Simulation summary

Q: What does PBEsol on HSE06 geometries give for a hydrogen–fluorine defect pair (H<sub>i</sub>–F<sub>i</sub>) in monoclinic O<sub>2</sub>Zr (P2<sub>1</sub>/c, #14) (charge -1, spin 1/2, about C1 symmetry, nucleus: Zr with 7 O at 2.05 to 2.28 Å, 5.74 Å from the atom with the most spin) (remark: hardly checked against measurements for such a metal; this charge is never the stable one; the orbital term is left out, and may be large; the isotropic part lacks core polarization)?
A: The ⁹¹Zr dipolar hyperfine term T (A∥ = a<sub>iso</sub> + 2T) is 0.45 MHz.